Calculated properties

WTiSiC3 [P3m1] by DFT-HSE06 -> density of states within about 0.2 eV of the Fermi level 0.285 states/eV per atom
Ru2Rh3Ag3 [Pmm2] by HSE12 -> density of states within about 0.2 eV of the Fermi level 0.223 states/eV per atom, spin polarisation near the Fermi level -24.04 %, largest spin moment on one atom 2.476 μB
Ag2CuAl3 [P4/mmm, No. 123], at the lattice parameters of Rh2CuAl3 by DFT-r2SCAN -> density of states within about 0.2 eV of the Fermi level 0.251 states/eV per atom, elastic constant C11 174.0 GPa, elastic constant C12 246.3 GPa, elastic constant C13 221.9 GPa, elastic constant C33 192.0 GPa, elastic constant C44 67.54 GPa
V3CrC4 [P4/mmm, No. 123] by r2SCAN+rVV10 -> density of states within about 0.2 eV of the Fermi level 0.617 states/eV per atom
CaSr3Pd [I4mm, No. 107] by DFT-HSE06 -> density of states within about 0.2 eV of the Fermi level 0.693 states/eV per atom, shear modulus (Hill average) 10.76 GPa, Young's modulus (Hill average) 26.48 GPa, elastic constant C11 37.40 GPa, elastic constant C12 9.85 GPa, elastic constant C13 8.32 GPa
Ta2Co [I4/mcm, No. 140] by DFT-r2SCAN (remark: doubtful: the average over energy may be far from the value at the Fermi level itself, and can even change the other way) -> density of states within about 0.2 eV of the Fermi level 0.829 states/eV per atom
3R-TaSe2, at 2 GPa by DFT (LDA) -> density of states within about 0.2 eV of the Fermi level 0.778 states/eV per atom, mean Fermi velocity 2.946 10⁵ m/s
MoPt2 [Immm] by AM05 -> density of states within about 0.2 eV of the Fermi level 0.612 states/eV per atom, mean Fermi velocity 5.340 10⁵ m/s